According to a mean-field microkinetic model on rev-vdW-DF2 (worse than guessing on published processes), a thermal TaBr5/(CH3)2NNH2 ALD process for TaN on the N-terminated (10-11) face of ε-TaN (doses: 10 Pa for 2 s then 100 Pa for 10 s, with 5 s purges) (remark: this model missed its lab check; the model lacks some of a nitride's states, so a lack of growth may be false; no growth of TaN, with solid Ta3Br7 favoured; that may be false, as this functional puts deposition too far uphill) has a net areal density of N atoms added per cycle at 100 °C of 0.00 atoms/nm² and a net areal density of Ta atoms added per cycle at 100 °C of 0.00 atoms/nm². According to harmonic transition-state theory on rev-vdW-DF2, the reaction Al(CH3)* + H* → Al* + CH4* on Al/Cu-terminated η2-CuAl(001) (axes b < c < a) (remark: this method missed its lab check on barriers; a lower minimum lies just before the saddle) has a log10 of the forward reaction rate per site in s⁻¹ at unit coverages and 200 °C of -1.8, a log10 of the forward reaction rate per site in s⁻¹ at unit coverages and 300 °C of 0.8 and a log10 of the forward reaction rate per site in s⁻¹ at unit coverages and 400 °C of 2.5.